r²SCAN predicts that Y2Sn3 (space group Cmcm, No. 63) has a D(E) averaged from about 0.2 eV below to about 0.2 eV above EF of 0.493 states/eV per atom.